First-principles data

- Al4SiO8 (P-1): r2SCAN mass that the first step takes up from ice 6.8 %
- ferroelectric lithium metatantalate (R3c), temperature: 300: HSE06 lattice thermal conductivity along c at 300 K by the Boltzmann equation in HSE06 7.28 W/(m K) [experiment: thermal conductivity 4.04 W/(m K) (single crystal, manufacturer's value)]
- ScNiGe (Pnma): r2SCAN+rVV10, for the best-conducting or the mean polarisation (remark: above a zero of ε1 at 1.21 eV that is too damped to count) energy of the lowest plasmon for the best-conducting or the mean polarisation 16.85 eV
- WNi8 (I4/mmm): r2SCAN+rVV10 density 11.12 g/cm³, energy above competing phases 19 meV/atom, cohesive energy 5.31 eV/atom, states at Fermi level 1.00 per eV per atom
- Rb2AgAs (Cmcm): r2SCAN+rVV10 calculated band gap 1.43 eV
- weberite-type Dy3TaO7 (C2221): r2SCAN0 static dielectric constant 20.3
- Zr5Si3 (I4/mcm), (112) surface: r2SCAN work function 3.81 eV
- Cd4ZnSe5 (R3m): phonons at Γ and the response to a field (r2SCAN) static permittivity, as AMSET was given it 10.2, polar phonon's effective energy 26 meV
- Tl2Ag2GeTe4 (Fmm2): r2SCAN+rVV10 net magnetic moment 0.00 μB per atom
- Mg2SiSe4 (Pnma): G0W0 with spin-orbit coupling calculated band gap 3.84 eV
- FeAs2O6 (P-31m): r2SCAN density 5.51 g/cm³, energy above competing phases 37 meV/atom, cohesive energy 4.40 eV/atom
- eta-Hf3N2 (R-3m), spin-orbit: if heavy: the Boltzmann equation for a metal (on r2SCAN's electron-phonon coupling, with PBEsol's spin-orbit correction) phonon-limited resistivity at 300 K in r2SCAN, with any correction for spin-orbit coupling 30.32 μΩ cm, phonon-limited resistivity at 300 K along the best direction in r2SCAN, with any correction for spin-orbit coupling 21.52 μΩ cm, ratio of the highest to the lowest resistivity by direction in r2SCAN, with any correction for spin-orbit coupling 1.77, mean free path of electrons at 300 K in r2SCAN, with any correction for spin-orbit coupling 7.2 nm, Drude lifetime of the electrons at 300 K in r2SCAN, with any correction for spin-orbit coupling 13.3 fs, resistivity at 300 K of a square wire 8 nm wide in r2SCAN, with any correction for spin-orbit coupling 39.0 μΩ cm
- Zr3ZnN (Cmcm): linear response in r2SCAN electron-phonon coupling λ 0.52
- In4PbBi3 (I4/mcm), (101) surface: r2SCAN+rVV10 surface energy 0.51 J/m²
- telluronevskite (Bi3TeSe2): r2SCAN+D4 density 7.90 g/cm³, energy above competing phases 3 meV/atom, states at Fermi level 0.05 per eV per atom
- CuMg2InSe4 (Cm), (010) surface: r2SCAN surface energy 0.45 J/m²